3C-SiC (space group #216), Zn atom occupying a C lattice site
functional: G0W0@r2SCAN + r2SCAN relaxation energies
remark: an unsure finite-size correction; a charge may not be stable; not converged with the cell's size; not checked against measurements
transition level (4+/3+) above E<sub>v</sub>: 0.35 eV

rutile GeO<sub>2</sub>, In atom occupying a Ge lattice site
functional: HSE06
remark: the host's gap may be too narrow; not checked against measurements
acceptor level (0/-) above E<sub>v</sub>: 0.23 eV
acceptor level (0/-) below E<sub>c</sub>: 3.58 eV

C (space group #227), substitutional S
functional: r2SCAN with HSE06 band edges
remark: the host's gap may be too narrow
donor level (+/0) above E<sub>v</sub>: 3.73 eV
donor level (+/0) below E<sub>c</sub>: 1.57 eV
acceptor level (0/-) above E<sub>v</sub>: 4.96 eV
acceptor level (0/-) below E<sub>c</sub>: 0.34 eV

OH substituting for N in freestanding monolayer h-BN
functional: r2SCAN+rVV10
remark: one charge is never the lowest in HSE06 (negative U); such values missed their lab check
double donor level (2+/+) above E<sub>v</sub>: -0.80 eV
ε(+2/+1) − E<sub>vac</sub>: -6.84 eV
donor level (+/0) above E<sub>v</sub>: -0.52 eV
ε(+1/0) − E<sub>vac</sub>: -6.57 eV

C on S's site in free-standing monolayer 1T-HfS2
functional: dielectric-dependent range-separated hybrid r2SCAN
remark: the same atoms are lower as another defect; one charge is never the lowest in HSE06 (negative U); such values missed their lab check
acceptor level (0/-) above E<sub>v</sub>: 1.63 eV
acceptor level (0/-) below E<sub>c</sub>: 1.43 eV
ε(0/-1) − E<sub>vac</sub>: -5.87 eV

through-layer Se divacancy on neighbouring sites of the two faces of free-standing single-layer 1T-SnSe<sub>2</sub>
functional: dielectric-dependent range-separated hybrid r2SCAN
remark: such values missed their lab check
double donor level (2+/+) above E<sub>v</sub>: 0.57 eV
double donor level (2+/+) below E<sub>c</sub>: 1.79 eV
ε(+2/+1) − E<sub>vac</sub>: -6.48 eV
donor level (+/0) above E<sub>v</sub>: 1.16 eV
donor level (+/0) below E<sub>c</sub>: 1.20 eV
ε(+1/0) − E<sub>vac</sub>: -5.88 eV

alpha-Al<sub>2</sub>O<sub>3</sub>, Li atom occupying an Al lattice site
functional: r2SCAN with HSE06 band edges + a polaron self-interaction correction
remark: the host's gap may be too narrow
double acceptor level (-/2-) above E<sub>v</sub>: 2.43 eV
double acceptor level (-/2-) below E<sub>c</sub>: 5.68 eV

O on Se's site beside a vacancy of Se across the layer in free-standing monolayer 2H-MoSe2
functional: r2SCAN+rVV10 + spin-orbit coupling
remark: such values missed their lab check
donor level (+/0) above E<sub>v</sub>: -0.26 eV
donor level (+/0) below E<sub>c</sub>: 1.72 eV
ε(+1/0) − E<sub>vac</sub>: -5.74 eV
acceptor level (0/-) above E<sub>v</sub>: 1.27 eV
acceptor level (0/-) below E<sub>c</sub>: 0.19 eV
ε(0/-1) − E<sub>vac</sub>: -4.21 eV

baddeleyite (ZrO<sub>2</sub>), Au atom occupying a Zr lattice site, ground-state structure at each charge state q
functional: DD-r2SCAN
remark: not checked against measurements
double donor level (2+/+) above E<sub>v</sub>: 0.76 eV
pressure coefficient of ε(+2/+1) − E<sub>V</sub>: 5 meV/GPa
pressure coefficient of the depth of the (+2/+1) charge transition level below the conduction band edge: -3 meV/GPa

O interstitial in 2:3:1 (In:Ga:Zn) amorphous In-Ga-Zn oxide, site with a peroxide configuration at q = 0, one O bonded to two In (2.10, 2.13 Å), the other to Ga (1.91 Å) and In (2.33 Å)
functional: r²SCAN
remark: a learned potential made the glass; not checked against measurements, and a related check on crystals missed; one site in one model
transition level (0/2-) above E<sub>v</sub>: 0.70 eV

α-quartz SiO2 (space group P3221), Mg on Si's site next to Sn on Si's site, net spin 2 μB at charge +2 and 1 μB at charge +1, in a metastable form at charge +1
functional: HSE06
remark: it has rearranged away from the named sites; the same atoms are lower as another defect
double donor level (2+/+) above E<sub>v</sub>: 0.40 eV
double donor level (2+/+) below E<sub>c</sub>: 7.42 eV

an extra Cu atom in organosilicate glass (SiCOH) with CH2 as a quarter of its bridges, mean over cells' lowest sites
functional: HSE06 on r2SCAN geometries
remark: not checked against measurements; the glass is a bond-switching model
transition level (+/-) above E<sub>v</sub>: 3.84 eV

Si<sub>2</sub>ON<sub>2</sub> (space group #36), Se atom occupying an O lattice site
functional: DD-RSH-CAM
remark: the host's gap may be too wide
donor level (+/0) above E<sub>v</sub>: 1.60 eV
donor level (+/0) below E<sub>c</sub>: 6.51 eV

diamond cubic Si (space group Fd-3m), B on Si's site next to Zn on Si's site, net spin 0 μB at charge -1 and 1 μB at charge -2
functional: r²SCAN
remark: the pair isn't bound at some charges; this method missed its lab check
double acceptor level (-/2-) above E<sub>v</sub>: 0.57 eV
double acceptor level (-/2-) below E<sub>c</sub>: 0.20 eV

beta-Si3N4 (space group P63/m), As on Si's site, net spin 1 μB at charge -4 and 0 μB at charge -5
functional: r²SCAN
remark: it has rearranged away from the named sites; one charge is never the lowest (negative U); an unsure charge correction; this method missed its lab check
transition level (4-/5-) above E<sub>v</sub>: 4.80 eV
transition level (4-/5-) below E<sub>c</sub>: 0.19 eV

W-site Cr paired with a neighbouring S vacancy in free-standing ML 2H-WS<sub>2</sub>
functional: HSE06
remark: such values missed their lab check
double acceptor level (-/2-) above E<sub>v</sub>: 2.75 eV
double acceptor level (-/2-) below E<sub>c</sub>: -0.39 eV
ε(-1/-2) − E<sub>vac</sub>: -3.36 eV

monoclinic HfO<sub>2</sub>, Hf monovacancy, net magnetization 0 μB (q = 0), 1 μB (q = -1)
functional: DD-r2SCAN
acceptor level (0/-) above E<sub>v</sub>: 2.26 eV
acceptor level (0/-) below E<sub>c</sub>: 4.32 eV

HfSiO4 (space group I41/amd), N on O's site, in its lowest form at each charge
functional: DD-r2SCAN
remark: not checked against measurements
acceptor level (0/-) above E<sub>v</sub>: 3.49 eV
pressure coefficient of ε(0/-1) − E<sub>V</sub>: 4 meV/GPa
pressure coefficient of the depth of the (0/-1) charge transition level below the conduction band edge: 21 meV/GPa

Se-site Hf in free-standing 1T-HfSe<sub>2</sub> single layer
functional: r2SCAN+rVV10 + spin-orbit coupling
remark: the same atoms are lower as another defect; such values missed their lab check
donor level (+/0) above E<sub>v</sub>: 0.53 eV
donor level (+/0) below E<sub>c</sub>: 0.25 eV
ε(+1/0) − E<sub>vac</sub>: -5.18 eV
acceptor level (0/-) above E<sub>v</sub>: 0.86 eV
acceptor level (0/-) below E<sub>c</sub>: -0.08 eV
ε(0/-1) − E<sub>vac</sub>: -4.85 eV

monoclinic Ga<sub>2</sub>O<sub>3</sub>, O–Ti complex (O<sub>i</sub>–Ti<sub>Ga</sub>), ground-state structure at each charge state q
functional: HSE06
remark: not checked against measurements
transition level (+/-) above E<sub>v</sub>: 2.44 eV
pressure coefficient of ε(+1/-1) − E<sub>V</sub>: 14 meV/GPa
pressure coefficient of the depth of the (+1/-1) charge transition level below the conduction band edge: 32 meV/GPa

diamond-cubic Ge (space group Fd-3m), Cl on Ge's site
functional: DD-RSH-CAM
remark: an unsure finite-size correction; spin-orbit coupling matters here, and is left out; a charge may not be stable; not converged with the cell's size; this method missed its lab check
donor level (+/0) above E<sub>v</sub>: 0.21 eV
donor level (+/0) below E<sub>c</sub>: 0.50 eV
acceptor level (0/-) above E<sub>v</sub>: 0.29 eV
acceptor level (0/-) below E<sub>c</sub>: 0.42 eV

C_ad on free-standing ML 2H-WSe<sub>2</sub>
functional: dielectric-dependent range-separated hybrid r2SCAN
remark: the same atoms are lower as another defect; such values missed their lab check
double donor level (2+/+) above E<sub>v</sub>: 0.18 eV
double donor level (2+/+) below E<sub>c</sub>: 2.40 eV
ε(+2/+1) − E<sub>vac</sub>: -5.59 eV
donor level (+/0) above E<sub>v</sub>: 1.05 eV
donor level (+/0) below E<sub>c</sub>: 1.53 eV
ε(+1/0) − E<sub>vac</sub>: -4.72 eV

YAG (Al<sub>5</sub>Y<sub>3</sub>O<sub>12</sub>), As interstitial
functional: DD-RSH-CAM
remark: a lower state may be missing; an unsure finite-size correction; the host's gap may be too wide; this method missed its lab check
transition level (5+/3+) above E<sub>v</sub>: 2.88 eV
transition level (5+/3+) below E<sub>c</sub>: 5.21 eV

Al<sub>2</sub>MgO<sub>4</sub> spinel (space group #227), F interstitial
functional: DD-RSH-CAM
remark: a lower state may be missing; the host's gap may be too wide; the guest may have taken a host atom's site; this method missed its lab check
transition level (+/-) above E<sub>v</sub>: 4.18 eV
transition level (+/-) below E<sub>c</sub>: 5.05 eV

B-Ta<sub>2</sub>O<sub>5</sub>, W interstitial
functional: DD-RSH-CAM
remark: a lower state may be missing; spin-orbit coupling matters here, and is left out; less sure for a partly filled d or f shell; an unsure finite-size correction; this method missed its lab check
transition level (6+/5+) above E<sub>v</sub>: 3.09 eV
transition level (6+/5+) below E<sub>c</sub>: 2.56 eV

substitutional N at the O site in low-density amorphous InGaZnO<sub>4</sub> (ρ = 5.24 g/cm³), on a fourfold-coordinated O site with Ga (1.86, 1.90 Å) and Zn (2.03, 2.27 Å) neighbors in the defect-free host
functional: HSE06
remark: a learned potential made the glass; not checked against measurements, and a related check on crystals missed; one site in one model; includes a lasting rearrangement of the glass
transition level (+/-) above E<sub>v</sub>: 1.04 eV

Mo-site Co paired with a neighbouring S vacancy in free-standing ML 2H-MoS<sub>2</sub>
functional: dielectric-dependent range-separated hybrid r2SCAN
remark: such values missed their lab check
donor level (+/0) above E<sub>v</sub>: 0.75 eV
donor level (+/0) below E<sub>c</sub>: 2.00 eV
ε(+1/0) − E<sub>vac</sub>: -5.91 eV
acceptor level (0/-) above E<sub>v</sub>: 1.78 eV
acceptor level (0/-) below E<sub>c</sub>: 0.98 eV
ε(0/-1) − E<sub>vac</sub>: -4.88 eV

N on O's site in amorphous In2O3, at an O site originally bonded to In at 2.09 Å, In at 2.14 Å, In at 2.21 Å, In at 2.27 Å
functional: HSE06
remark: a learned potential made the glass; not checked against measurements, and a related check on crystals missed; one site in one model
transition level (+/-) above E<sub>v</sub>: 1.73 eV

GeSi<sub>3</sub> (space group #115), F interstitial, chemically ordered alloy
functional: DD-RSH-CAM
remark: a lower state may be missing; this method missed its lab check
transition level (+/-) above E<sub>v</sub>: 0.66 eV
transition level (+/-) below E<sub>c</sub>: 0.24 eV

HfZrO4 (space group P-1), Y on Hf's site, an ordered alloy
functional: HSE06
remark: the host's gap may be too narrow; not checked against measurements
transition level (+/-) above E<sub>v</sub>: 0.86 eV
transition level (+/-) below E<sub>c</sub>: 4.59 eV

excess Cu atom in non-crystalline Si<sub>3</sub>N<sub>4</sub>, averaged over the lowest-energy site in each cell
functional: r²SCAN
remark: not checked against measurements; a learned potential made the glass; the guest binds to a flaw of the glass in some cells; a charge between them is left out, as it didn't stay on the guest
transition level (+/-) above E<sub>v</sub>: 1.92 eV

rocksalt MgO, vacancy–Na complex (V<sub>Mg</sub>–Na<sub>Mg</sub>), ground-state structure at each charge state q
functional: HSE06
remark: not checked against measurements
donor level (+/0) above E<sub>v</sub>: 0.32 eV
pressure coefficient of ε(+1/0) − E<sub>V</sub>: -5 meV/GPa
pressure coefficient of the depth of the (+1/0) charge transition level below the conduction band edge: 69 meV/GPa